DFT results

C₃H₉Cl₃GaOP (Cc) | r2SCAN+rVV10 | H–C nearest-neighbor distance 1.09 Å | P–O nearest-neighbor distance 1.54 Å | Ga–O nearest-neighbor distance 1.84 Å | Ga–Cl nearest-neighbor distance 2.17 Å
KMgZnBr5 (C2/c) | r2SCAN+rVV10 | Zn–Br nearest-neighbor distance 2.40 Å | Mg–Br nearest-neighbor distance 2.56 Å | K–Br nearest-neighbor distance 3.22 Å
ILuO₃Ti (C2/m) | r2SCAN+rVV10 | Ti–O nearest-neighbor distance 1.83 Å | Lu–O nearest-neighbor distance 2.11 Å | Lu–I nearest-neighbor distance 3.15 Å
AgCoSe₂ (R3̄m) | r²SCAN | Co–Se nearest-neighbor distance 2.37 Å | Ag–Se nearest-neighbor distance 2.50 Å